Computed values

## 2D heterostructure zirconium disulfide/molybdenum disulfide
HSE06 with r2SCAN's spin-orbit shift results
theoretical lower sheet's gap: 2.07 eV
theoretical upper sheet's gap: 1.98 eV

## P-4m2 CdZnTe2(100) [zincblende (110)] on P4/nmm SrHBr(001)
r2SCAN+rVV10 with HSE06 band edges results
valence offset (film less substrate): 1.68 eV
conduction offset (film less substrate): -1.57 eV

## CoGa3(100) on indium phosphide (110)
r2SCAN+rVV10 results
shortest distance across: 2.32 Å
interface dipole: -0.348 eV

## arsenic trisulfide (010) on cuprous oxide (110)
r2SCAN+rVV10 results
shortest distance across: 2.13 Å

## Ti3Co electrode on hafnium oxide
r2SCAN with HSE06 band edges results
remark: a learned potential made the glass; doubtful
hole barrier: 4.33 eV

## SrIn (space group Pm-3m)
r²SCAN results
volume: 33 Å³/atom

## strontium(10-10) on CaMg2Bi2(0001), coincidence cell 2
r2SCAN+rVV10 results
shortest distance across: 3.25 Å
interface dipole: -0.120 eV

## vanadium aluminum carbide (0001) on niobium monoboride (010), coincidence cell 4
r2SCAN+rVV10 results
work of separation: 4.87 J/m²
shortest distance across: 2.50 Å
contact potential: 0.853 eV

## TaMoN(001) on strontium sulfide (100)
r2SCAN+rVV10 results
remark: this method failed a lab check: work of separation
work of separation: 0.777 J/m²

## hafnium(10-10) on Ca3BN3(110)
r2SCAN+rVV10 results
remark: this method failed a lab check: work of separation
work of separation: 2.16 J/m²

## rubidium iodate (11-20) on magnesium bromide (0001)
r2SCAN+rVV10 results
work of separation: 0.172 J/m²
shortest distance across: 3.07 Å
interface dipole: 0.166 eV

## zirconium pentatelluride (010) on lithium niobite (0001)
r2SCAN+rVV10 results
remark: this method failed a lab check: work of separation
work of separation: 0.498 J/m²